DFT results

| Compound | Symmetry | Case | Theory | Formation enthalpy [eV] |
|---|---|---|---|---|
| Ta3WCo8 | P3m1 | point defect Va_Ta⁰ (next to 12 Co and 4 Ta), 36-atom cell, from the pure elements | DFT-PBEsol | 3.04 |